First-principles data

Within r2SCAN+rVV10//rev-vdW-DF2, Si(CH$_3$)(OC(CH$_3$)(CHC(CH$_3$)(O))) on Co(0001) (remark: the same calculation in rev-vdW-DF2 missed its lab check) is found to have a formation energy (against CH4(g), SiH4(g), H2O(g) and H2(g)) of 3.46 eV.

The reaction Ge-S + HF → Ge-F + H-S of one molecule with one Ge-S bond in vitreous GeS$_2$ (attack on Ge bonded to 4 S, cleaving one typical 2.27 Å bond to S that bridges 2 Ge at 82°) was studied in rev-vdW-DF2 on r2SCAN+rVV10 geometries (remark: barely checked against measurements; a learned potential made the glass; probably about 0.2 eV too low, to judge by coupled cluster on molecules), where its transition-state energy (relative to the free gas and the empty glass) equals 0.84 eV and its activation barrier (from the molecule's lowest state beside the bond) equals 1.06 eV.

The reaction Al* + 3 F* + 2 H(Me2amd)(g) → Al vacancy + AlF(Me2amd)2(g) + 2 HF(g) (Me2amd = N,N'-dimethylacetamidinate) at a top Al atom (originally bonded to 4 F and 2 O) on amorphous AlOF (in a rebuilt form of the surface, 1.39 nm² cell) was studied in r2SCAN+rVV10 (remark: this method missed its lab check on which materials etch; one site of one small amorphous model), where its overall reaction energy per atom removed equals 5.78 eV.

Within LAK + Boltzmann transport with a constant mean free path, cubic antiperovskite La$_3$AlN (r²SCAN geometry) (remark: not checked against measurements; without dispersion, so weakly bound layers or chains may lie too far apart) is found to have a transverse orbital magnetoresistance Δρ/ρ (averaged over three axes, with field times mean free path at 100 T nm) of 1.0 %, a transverse orbital magnetoresistance Δρ/ρ (averaged over three axes, with field times mean free path at 1000 T nm) of 18 %, a longitudinal orbital magnetoresistance Δρ/ρ (averaged over three axes, with field times mean free path at 100 T nm) of 0.30 % and a longitudinal orbital magnetoresistance Δρ/ρ (averaged over three axes, with field times mean free path at 1000 T nm) of 3.1 %.

Within rev-vdW-DF2 on r2SCAN+rVV10 geometries, one Ti atom on free-standing pristine monolayer 1H-WSe2 (remark: the same calculation in r2SCAN+rVV10 missed its lab check; a lower state that displaces an atom of the sheet isn't counted) is found to have a binding energy (at its deepest site, against the free atom, positive if bound) of 2.08 eV.

Within ωB97M-V/SMD//B3LYP-D4, the fourth intermediate in the aqueous cleavage of the Si-O bond of SiF3-OSi(NH2)3 (a cluster model of silicon oxynitride) by water (helped by H3PO4) (3 further explicit waters, etchant at 1 mol/L, associative path; at this point: adduct) is found to have a Si-O Wiberg bond order (bond to the leaving group) of 0.47, an intrinsic atomic orbital charge on the central Si of 1.92 e and an intrinsic atomic orbital charge on the leaving O of -0.99 e.

Within RPBE ΔSCF on r2SCAN+rVV10 geometries, an F atom (bonded to Mo, and to 2 Ti of the surface) of intact adsorbed MoF6 on pristine C54 TiSi$_2$(001) (coverage = 0.64/nm2) (remark: not checked against measurements; the thin slab distorts; the surface is metastable, as it has a lower form; partly dissociated, with a bond stretched by over 18%; at best metastable, as a reacted form is lower; a bond of the surface opens) is found to have a core-level F 1s binding-energy shift (relative to F bonded to Mo in gaseous MoF6, after adding the adsorbate-free surface's work function) of -4.05 eV.

Within r2SCAN on HSE06 geometries, nickel on the indium site (Ni$_{In}$) in c-In$_2$O$_3$ (charge 0, spin 1/2, on the In site with 6 O at a mean 2.18 Å, about Ci symmetry, nucleus: O with 1 Ni at 1.96 Å and 3 In at 2.19 to 2.25 Å, 1.96 Å from the atom with the most spin, mean of 2 alike) (remark: in a test radical the isotropic part was over 25% off the all-electron value) is found to have an isotropic ¹⁷O hyperfine coupling a of -9.39 MHz and an axial ¹⁷O hyperfine coupling b (A∥ = a + 2b) of 3.43 MHz.

Within a collision-limit estimate on ωB97M-V//PBE0-D3(BJ), the gas-phase reaction AlCl2(hfac) → AlCl2 + hfac (hfac: hexafluoroacetylacetonato) (remark: not checked against measurements) is found to have a log10 of an upper bound on the high-pressure rate constant in s⁻¹ (200 °C) of -42.4, a log10 of an upper bound on the high-pressure rate constant in s⁻¹ (300 °C) of -31.3 and a log10 of an upper bound on the high-pressure rate constant in s⁻¹ (400 °C) of -23.4.

Within PBE0-D3(BJ)/SMD//B3LYP-D4, the Si–N bond-breaking reaction between H$_3$PO$_4$ and Si(OH)$_3$-NHSiF$_3$ (silicon nitride in the cluster approximation) under aqueous conditions (plus 3 explicit H2O, etchant conc. 1 M, proceeding associatively) (remark: this method missed its lab check; the change with temperature is unreliable; ωB97M-V's Si-N barriers are far below those from measured etch rates) is found to have a log10 of the Eyring rate per bond in s⁻¹ (80 °C, 1 mol/L of etchant) of 1.9 and a log10 of the Eyring rate per bond in s⁻¹ (160 °C, 1 mol/L of etchant) of 1.8.

Hf$_{0.5}$Zr$_{0.5}$O$_2$:(In,Nb) in the polar Pca2₁ phase, on 12.5% and 12.5% of cation sites respectively (stress-free, one Hf$_{12}$Zr$_{12}$In$_4$Nb$_4$O$_{64}$ SQS, monodomain, 1 = long axis, 3 = polarization direction with fluorite as the nonpolar reference) was studied in PBEsol (remark: not checked against measurements), where its piezoelectric constant e33 equals -1.68 C/m², its piezoelectric constant e31 equals -2.50 C/m², its piezoelectric constant e32 equals -1.79 C/m², its piezoelectric constant e15 equals -0.39 C/m² and its piezoelectric constant e24 equals 0.73 C/m².

Within RPBE//rev-vdW-DF2, NH$_3$* → NH$_2$* + H* on ethylbenzene-precovered Mo(110) (1.7 molecules/nm²) (1.75 nm² cell, PhEt: ethylbenzene) (remark: the search may have missed a lower arrangement of the layer; any barrier to entering the layer is left out) is found to have an energy of the transition state relative to the gas-phase reactant of 0.50 eV.

the gas-phase reaction ZnHPh → Zn + C6H6 was studied in ωB97M(2)//PBE0-D3(BJ) (remark: not checked against measurements), where its reaction enthalpy at 298 K equals -28.9 kJ/mol.

CrO(OH)⁻(g) → Cr(OH)(g) + O⁻(g) was studied in ωB97M-V//ωB97X-D3(BJ) (remark: not checked against measurements; unsure, as CCSD(T) disagrees), where its dissociation energy at 0 K equals 4.81 eV.

Within PBEsol on rescaled r2SCAN geometries, a substrate-free layer, 0.74 nm thick, parallel to the (111) plane of Al1 Ni1 [Pm$\bar{3}$m] (9 atomic layers, Al-terminated on both sides, ordered H adlayer of 7.1 atoms/nm² on the top surface, T = 300 K, transport along [1$\bar{2}$1]) (remark: not checked against measurements) is found to have a ballistic conductance per width (Fermi level shifted by -0.2 eV) of 8.20 G₀/nm, a ballistic conductance per width (Fermi level shifted by -0.1 eV) of 6.93 G₀/nm, a ballistic conductance per width (Fermi level shifted by +0.1 eV) of 8.01 G₀/nm and a ballistic conductance per width (Fermi level shifted by +0.2 eV) of 7.51 G₀/nm.

Within PBEsol, carbon diffusing interstitially in O4 Si1 Zr1 [I4$_1$/amd] (path: the lowest for long-range travel along one line, charge +4) (remark: a rival form or path lies close; not checked against measurements) is found to have a lowest principal value of the saddle's elastic dipole less the ground state's orientation average (positive if it expands the crystal) of -10.7 eV, a middle principal value of the saddle's elastic dipole less the ground state's orientation average (positive if it expands the crystal) of 4.9 eV and a highest principal value of the saddle's elastic dipole less the ground state's orientation average (positive if it expands the crystal) of 8.8 eV.